Simulation summary

crystal, symmetry, method, result
La4Ba2SO7, R3m, HSE06 hybrid DFT, volume 22 Å³/atom
HgBe3S3Se, P3m1, GGA-PBEsol, energy of formation -0.7 eV/atom